When C on O's site next to interstitial H in monoclinic HfO2 (P21/c) (on the O site with 4 Hf neighbours at a mean 2.20 Å, net spin 1 μB at charge -2 and 0 μB at charge -3) is calculated with DD-r2SCAN (remark: one charge is never the lowest (negative U); the pair isn't bound at some charges), the mass-weighted displacement ΔQ between charge states -2 and -3 is 2.51 amu^½ Å and the maximum atomic displacement between charge states -2 and -3 is 0.10 Å. When the Auᵢ defect in diamond cubic Si (total magnetic moment 1 μB for q = 0 and 0 μB for q = -1, metastable configuration at q = -1) is calculated with DFT-HSE06 (remark: one charge is never the lowest (negative U)), the mass-weighted displacement ΔQ between charge states 0 and -1 is 0.24 amu^½ Å and the maximum atomic displacement between charge states 0 and -1 is 0.01 Å. We ran DFT-HSE06 on interstitial H near the interface of Hf₀.₅Zr₀.₅O₂/SiO₂ on Si(001) (2.8 Å into the amorphous SiO2 from interface 3, the second interface of SiO2 with Hf0.5Zr0.5O2, bonded to 1 O at charge +1, bonded to 1 Si at charge -1) (remark: one site in one model; includes a wider rearrangement of the stack; this method missed its lab check; includes rebonding) and found that its mass-weighted displacement ΔQ between charge states +1 and -1 is 20.6 amu^½ Å. When Mg on Ga's site in beta-Ga2O3 (C2/m) (on the Ga site with 6 O neighbours at a mean 2.00 Å, net spin 1 μB at charge 0 and 0 μB at charge -1) is calculated with HISS (remark: this level is far from its measurements), the mass-weighted displacement ΔQ between charge states 0 and -1 is 2.86 amu^½ Å and the maximum atomic displacement between charge states 0 and -1 is 0.22 Å. When the Irᵢ defect in β-Si₃N₄ (spin-polarized, total moment 0 μB at charge state +3 and 1 μB at charge state +2) is calculated with DD-r2SCAN, the mass-weighted displacement ΔQ between charge states +3 and +2 is 1.84 amu^½ Å and the maximum atomic displacement between charge states +3 and +2 is 0.28 Å. When interstitial Au in alpha-quartz SiO2 (P3221) (net spin 1 μB at charge 0 and 0 μB at charge -1, in a metastable form at charge -1) is calculated with DD-r2SCAN (remark: one charge is never the lowest (negative U)), the mass-weighted displacement ΔQ between charge states 0 and -1 is 3.36 amu^½ Å and the maximum atomic displacement between charge states 0 and -1 is 0.26 Å. When the Vac_Ga-F_N associate in wurtzite GaN (spin-polarized, total moment 1 μB at charge state +2 and 2 μB at charge state +1) is calculated with DFT-HSE06 (remark: the spin is unsure; may be a broken-symmetry spin state), the mass-weighted displacement ΔQ between charge states +2 and +1 is 1.92 amu^½ Å and the maximum atomic displacement between charge states +2 and +1 is 0.20 Å. We ran DFT-HSE06 on the Cd_Al defect in α-Al₂O₃ (spin-polarized, total moment 1 μB at charge state 0 and 0 μB at charge state -1) and found that its mass-weighted displacement ΔQ between charge states 0 and -1 is 1.81 amu^½ Å and its maximum atomic displacement between charge states 0 and -1 is 0.14 Å. We ran HISS on the Vac_Ge-Sn_Ge associate in diamond-cubic Ge (Fd-3m) (spin-polarized, total moment 1 μB at charge state -1 and 0 μB at charge state -2) (remark: it has rearranged away from the named sites; depends on the cell's size) and found that its mass-weighted displacement ΔQ between charge states -1 and -2 is 0.88 amu^½ Å and its maximum atomic displacement between charge states -1 and -2 is 0.03 Å. We ran DFT-r2SCAN on the Irᵢ defect in 4H-SiC (spin-polarized, total moment 0 μB at charge state +3 and 1 μB at charge state +2) (remark: one charge is never the lowest (negative U)) and found that its mass-weighted displacement ΔQ between charge states +3 and +2 is 1.25 amu^½ Å and its maximum atomic displacement between charge states +3 and +2 is 0.11 Å. We ran HISS on a vacancy of O next to a vacancy of Zn in InGaZnO4 (P2/m) (with its cations ordered, on the O site with 2 Ga + 2 Zn neighbours at a mean 1.99 Å, net spin 1 μB at charge +1 and 0 μB at charge 0) (remark: one charge is never the lowest (negative U)) and found that its mass-weighted displacement ΔQ between charge states +1 and 0 is 2.85 amu^½ Å and its maximum atomic displacement between charge states +1 and 0 is 0.12 Å. We ran DFT-HSE06 on O_i near the a-HfO₂/a-In₃GaZn₂O₈ interface (1.8 Å into the amorphous In3GaZn2O8 from interface 1, bonded to 1 Hf + 1 O at charge +2, bonded to 1 Hf + 2 Zn at charge -2) (remark: one site in one model; the glass itself may hold the carrier; its depth differs with its charge; this method missed its lab check; includes rebonding) and found that its mass-weighted displacement ΔQ between charge states 0 and -2 is 14.5 amu^½ Å.